According to r²SCAN, In diffusion in fcc Rh (bulk) (remark: this method missed its lab check) has a substitutional indium energy relative to the most stable indium state there of 0.00 eV and an energy of the In–vacancy pair on the Rh lattice sites above the In ground-state configuration there of 1.55 eV.